DFT results

Zn2SeTe [P3m1, #156], neutral point defect V_Zn (site 4 of 8), 48-atom simulation cell by r2SCAN meta-GGA -> mean outward NN displacement Δr around the defect 0.021 Å, greatest distance moved by any host atom 0.159 Å
Ga6Ag [P4/mmm, #123], neutral point defect V_Ga (12-fold site), 28-atom simulation cell by r2SCAN meta-GGA -> mean outward NN displacement Δr around the defect -0.089 Å, greatest distance moved by any host atom 0.103 Å